When 4H-Cu (P63/mmc) is calculated with LDA (remark: without LO-TO splitting), the highest optical phonon frequency at Γ is 289 cm^-1. When trigonal NbSiC2 (P3m1) is calculated with PET-OMat-S (machine-learned potential) (remark: without LO-TO splitting), the highest optical phonon frequency at Γ is 769 cm^-1. We ran EAM (force field) on cubic TiAgCu2 intermetallic (Fm-3m) (remark: without LO-TO splitting) and found that its highest optical phonon frequency at Γ is 237 cm^-1. We ran PET-OMAD-S (machine-learned potential) on rhombohedral Lu4PtAuAg2 intermetallic (R-3m) (remark: without LO-TO splitting) and found that its highest optical phonon frequency at Γ is 115 cm^-1.